First-principles data

bare a-InGaZnO4, surface In atom (bonded to 4 O, and to Cl of the adsorbate; 1.2 Å below the adsorbate-free surface's top heavy atom) beside intact adsorbed TiCl4, at a coverage of 0.86/nm²
functional: PBEsol ΔSCF on r2SCAN+rVV10 geometries
remark: its lab check passed, but had no case like this; one small patch, and a learned potential made the glass
core-level In 3d5/2 binding-energy shift (relative to the substrate's own line): 0.34 eV